compound	space group	system	method	result
Sr2Au3Ge	R-3m	+1.5% biaxial strain in the (0001) plane	DFT-HSE06	electronic density of states near the Fermi level (within about 0.2 eV) 0.403 states/eV per atom; avg. in-plane stress (+ = tension) 1.380 GPa
PdCu2Al	P4/mmm	-	DFT-r2SCAN	electronic density of states near the Fermi level (within about 0.2 eV) 0.373 states/eV per atom; average electron speed at the Fermi level 7.056 10⁵ m/s; G_H 57.04 GPa; Hill Young's modulus E_H 153.4 GPa; elastic constant C11 203.6 GPa; elastic constant C12 158.5 GPa
TiMo3C2P2	P3m1	-	DFT-r2SCAN	electronic density of states near the Fermi level (within about 0.2 eV) 0.481 states/eV per atom
Cs2NaCdF6	Fm-3m	+2.4% biaxial strain in the (001) plane	WC	electronic density of states near the Fermi level (within about 0.2 eV) 0.862 states/eV per atom